* Na2Gd6C3F8 (space group P-3m1): PBE total magnetic moment per atom 0.00 μ_B/atom
* Ni2Si (space group C2/m): r2SCAN total magnetic moment per atom 0.00 μ_B/atom
* tetragonal CdTl₄I₆ (space group P4/mnc, no. 128): r2SCAN+rVV10 total magnetic moment per atom 0.00 μ_B/atom
* monoclinic Li₇N₂Cl (space group Cm, no. 8): r2SCANh total magnetic moment per atom 0.00 μ_B/atom
* cubic Pb₂Cs₂S₃ (space group I2₁3, no. 199): r2SCAN+rVV10 total magnetic moment per atom 0.00 μ_B/atom
* rhombohedral Sr₂SbBr (space group R3̄m, no. 166): r2SCAN total magnetic moment per atom 0.00 μ_B/atom
* monoclinic TlBSe₂S (space group Cc, no. 9): vdW-DF-cx total magnetic moment per atom 0.00 μ_B/atom
* VWB2 (space group Amm2): PBE total magnetic moment per atom 0.00 μ_B/atom